DFT results

LAK on r2SCAN geometries predicts that an In atom (with a share of the trapped electrons; neighbours O at 2.07, 2.21, 2.29 and 2.32 Å; nearest metal Zn at 2.80 Å; 1.55 Å from the defect) at an O vacancy (charge 0; the missing O was bonded to 2 In and 2 Zn; nearest metals In at 1.6 Å, In at 1.9 Å, Zn at 2.4 Å, Zn at 3.1 Å and Ga at 3.6 Å) in low-density a-InGaZnO₄ model with ρ = 5.53 g·cm⁻³ (remark: such values missed their lab check, which had only other elements; a learned potential made the glass) has a C_Q(¹¹⁵In) of -290 MHz and a quadrupolar asymmetry of 0.41.
r2SCAN+rVV10 predicts that the etch step (*O)2Si(OH)2 + HF(g) → (*O)2SiF(OH) + H2O(g) (HF replacing OH) on OH-terminated α-quartz SiO₂(0001) (9.7 geminal silanols/nm²) (periodic surface cell, 1.44 nm² in area) (remark: this method missed its lab check on barriers) has an activation energy from the adsorbed state of 1.04 eV, a transition-state energy relative to the separated reactants of 0.46 eV and a backward barrier from the adsorbed product state of 1.04 eV.
ωB97M-V//r2SCAN+rVV10 gives H2O adsorbed on Si(100)-(2×1), with one Cl on each dimer atom (coverage 0.85 per nm², intact) (remark: not checked against measurements) an energy of adsorption, negative when adsorption is favorable of -0.44 eV.
rev-vdW-DF2 predicts that the band of the bend of OH bonded to two Hf (the 2nd highest in wavenumber of 5 such; one mode per cell) at the reacting site after the step O-H* + HfCl4 → O-HfCl3* + HCl on hydroxylated monoclinic HfO2(001), with 7.6 bridging OH per nm² (1.1 nm² cell) (remark: such values missed their lab check in r2SCAN+rVV10; the product may have lower forms) has a harmonic vibrational frequency of 1042 cm-1.
r2SCAN+rVV10//rev-vdW-DF2 gives SiCl2SiCl3 adsorbed on Si-terminated tetragonal MoSi2(112) (remark: the same calculation in rev-vdW-DF2 missed its lab check) a formation energy (gas-phase references: HCl, SiH₄, H₂) of -5.53 eV.
r2SCAN+rVV10 gives trisilylamine adsorbed on Mo(110), with half a layer of O in threefold hollows (2×1) (coverage 0.89 per nm², reacted: split into Si3NH6 (on Mo and O) and 3 × H (on Mo), 3 Si-H bonds opened) (remark: not checked against measurements; other products may be lower) an adsorption energy of the reacted state relative to the gas-phase molecule (negative if exothermic) of -3.54 eV.
r2SCAN+rVV10 predicts that bis(ethylcyclopentadienyl)ruthenium adsorbed on H-terminated 4H-SiC(0001) (one H per surface Si atom) (0.98 nm² of surface per supercell) (remark: crowded by its periodic images; on the hexagonally stacked one of this polytype's two terraces) has a change in the cell's dipole moment on adsorption (positive if its positive end points outward) of 0.04 e Å, a zero-point energy correction to the adsorption energy of -0.01 eV and an entropy change on adsorption (harmonic approximation, 250 °C, 1 bar) of -170 J/(mol K).
DFT-r2SCAN gives an extra K atom in organosilicate glass (SiCOH) with one methyl group to each Si (charge +1, mean over cells' lowest sites) (remark: this method missed its lab check; the glass is a bond-switching model) a distance between K and the closest atom of 2.67 Å.
transition-state theory on HSE06-D3(BJ)//r2SCAN+rVV10 predicts that HfCl4 adsorbed on a full inhibitor layer of pivalic acid (bound by tBuCOOH + NH2* → C5H9O2* + NH3; 3.4 per nm²) on non-crystalline Si₃N₄ with 4.3 surface NH₂ and 4.3 surface NH per square nanometer (1.16 nm² of surface per supercell) (remark: not checked against measurements; one patch of a glass that a learned potential made; the slab has a lower form; with estimated vibrations) has a log10 k_des (k_des in s⁻¹) for desorption of the intact molecule at 150 °C of 12.4.
DFT-r2SCAN gives F incorporated on the O sublattice next to As incorporated on the Ge sublattice in rutile germanium(IV) oxide in P4₂/mnm, #136 (charge 0, atom: F with 2 Ge at 1.90 to 1.94 Å, 1 As at 2.31 Å and 2 O at 2.44 to 2.45 Å, part of the defect) a F Bader charge q (ground state) of -0.78 e.
scalar-relativistic MP2 gives an isolated pair of neutral N and W atoms (lowest electronic state found, head-on collision, by centre-of-mass energy) (remark: not checked against measurements) a minimum internuclear distance at a collision energy of 1000 eV of 0.4587 Å and a minimum internuclear distance at a collision energy of 3000 eV of 0.3095 Å.
r2SCAN on r2SCAN+rVV10 geometries gives a surface Al atom (bonded to 4 O and F, and to Cl of the adsorbate; 1.7 Å below the adsorbate-free surface's top heavy atom) beside intact adsorbed ZrCl4 on amorphous Al2O3 with 7.2 F per nm² (coverage 0.90 per nm²) (remark: one small patch, and a learned potential made the glass; the surface is metastable, as it has a lower form; a bond of the surface opens) a ground-state q_Bader(Al) of 2.51 e and an Al Bader charge (core-hole state, incl. hole charge) of 2.89 e.
rev-vdW-DF2 predicts that pseudomorphic Pt on the bare W-face of WC(0001) (remark: the same calculation in r2SCAN+rVV10 missed its lab check on wetting; the program warned about an electronic state) has a binding energy per atom of the first monolayer relative to free atoms (positive = bound) of 6.99 eV.
r2SCAN+rVV10 gives the reaction Hf(NMe2)4 → Hf(NMe2)3* + NMe2* (dissociative adsorption) on (110) face of tungsten with 0.5 monolayer of atomic oxygen in a (2×1) superstructure on threefold-coordinated hollow sites (slab model with a 1.13 nm² lateral cell) a zero-point energy correction to the reaction energy from the separated reactants to the product of 0.03 eV.
r2SCAN + T-matrix and Boltzmann transport predicts that P on Sb's site in AlSb in F-43m (neutral, 1e20 defects/cm³) (remark: this method missed its lab check) has a κph at T = 200 K of 43.2 W m-1 K-1, a κph at T = 400 K of 24.1 W m-1 K-1 and a κph at T = 600 K of 16.8 W m-1 K-1.
HSE06 on r2SCAN geometries predicts that an O atom (bonded to 3 Ga; 2.95 Å from the defect) at interstitial H (charge +1; as a hydroxyl; nearest metals Zn at 2.4 Å, Ga at 2.5 Å, Zn at 2.6 Å, Zn at 2.8 Å and Zn at 2.9 Å) in amorphous In-Ga-Zn oxide (In:Ga:Zn = 1:3:6) (remark: such values missed their lab check; a learned potential made the glass) has a ¹⁷O C_Q of 5.74 MHz.
rev-vdW-DF2 in Quantum ESPRESSO on VASP's geometries predicts that bilayer InSe (parallel orientation) at sliding coordinate 0.5 (0 = AbbA BccB, 1 = AbbA CaaC) (site letters run upward through the stack, cations lowercase and anions uppercase) (remark: not checked against measurements; sensitive to the choice of valence shells) has a ΔE vs. AbbA BccB stacking of 17.41 meV per unit cell.
r2SCAN+rVV10 predicts that one Mo atom on suspended single-layer 1H-WSe₂ with one O substituting for Se on the upper side (remark: not checked against measurements; assumes that the spin changes freely; a lower state that displaces an atom of the sheet isn't counted) has a through-plane migration barrier across the sheet from the deepest site of 1.79 eV.
r2SCAN+SOC predicts that D022 HfGa₃ in I4/mmm, #139 (r2SCAN lattice parameters and atomic positions) has a ρ₀λ product along a (constant mean free path approximation) of 14.6 ×10⁻¹⁶ Ω m², a resistivity–mean free path product for transport along c, constant-λ approximation of 16.3 ×10⁻¹⁶ Ω m² and a ρλ (constant λ, from direction-averaged σ) of 15.1 ×10⁻¹⁶ Ω m².
PBE0-D3(BJ)//ωB97X-D3(BJ) gives the process e⁻ + Co(CO)₃(NO) → Co(CO)₂(NO)⁻ + CO (DEA, gas phase) (remark: not checked against measurements) a thermodynamic threshold (T = 0 K) of -0.31 eV.
r2SCAN+SOC + Boltzmann transport with a constant mean free path predicts that D019 Al₃Y in P6₃/mmc, #194 (r2SCAN lattice parameters and atomic positions) (remark: not checked against measurements) has a relative resistivity change in a transverse magnetic field (orbital effect, averaged over three axes, B times mean free path of 100 T nm) of 2.5 %, a relative resistivity change in a transverse magnetic field (orbital effect, averaged over three axes, B times mean free path of 1000 T nm) of 58 %, an orbital magnetoresistance with field parallel to current (average of three axes, B times mean free path = 100 T nm) of 1.3 % and an orbital magnetoresistance with field parallel to current (average of three axes, B times mean free path = 1000 T nm) of 31 %.
ωB97M-V//PBE0-D3(BJ) gives the gas-phase reaction Mo(NMe2)6 → Mo(NMe2)5 + NMe2 (remark: not checked against measurements) a bond dissociation energy at 298 K (as an enthalpy) of 141.8 kJ/mol, a Gibbs free energy of reaction at 298 K and 1 bar of 70 kJ/mol, a Gibbs free energy of reaction at 500 K and 1 bar of 22 kJ/mol and a Gibbs free energy of reaction at 700 K and 1 bar of -24 kJ/mol.
RPBE//rev-vdW-DF2 gives the elementary step NH₃* → NH₂* + H* over Ru(0001) in the presence of 1.3 adsorbed PhEt molecules per nm² (1.59 nm² cell, PhEt: ethylbenzene) (remark: the clean surface's cell may differ in width) a ΔEa,app (covered − clean), with gas-phase reference states of 0.52 eV.
r2SCAN ΔSCF predicts that a random atom in amorphous indium gallium zinc oxide with an atomic ratio of In:Ga:Zn = 5:1:3 (pristine) (remark: not checked against measurements; a learned potential made the glass) has an avg. ΔBE(Zn 2p) (8 sites, vs. mean Zn BE of the defect-free film) of -0.07 eV, a lowest of 8 site-resolved zinc 2p binding-energy shifts, with the zinc mean in the defect-free film taken as zero of -0.39 eV, a ΔBE(Zn 2p) relative to the Zn mean in the defect-free film (max of 8 sites) of 0.57 eV and an intersite spread in the chemical shift of the Zn 2p photoelectron binding energy (1σ, 8 sites) of 0.30 eV.
PBEsol ΔSCF on r2SCAN geometries gives S incorporated on the N sublattice in wurtzite gallium mononitride in P6₃mc, #186 (charge +1, atom: N with 4 Ga at 1.91 to 1.96 Å, 3.3 Å from the defect) (remark: such values missed their lab check) a N 1s core-level shift relative to the perfect crystal of 0.46 eV.
r2SCAN with HSE06 band edges gives interstitial Co in InAl7N8 in Cm (an ordered alloy) (remark: a lower state may be missing; a further charge may be stable) a highest stable defect charge state of 3 e and a minimum stable charge state of -1 e.
B2GP-PLYP-D3(BJ)//ωB97X-D3(BJ) gives the gas-phase dissociative ionization e⁻ + MoCl4(NMe2) → MoCl4⁺ + NMe2 + 2 e⁻ (remark: not checked against measurements; spin-contaminated) a thermodynamic threshold (T = 0 K) of 10.49 eV.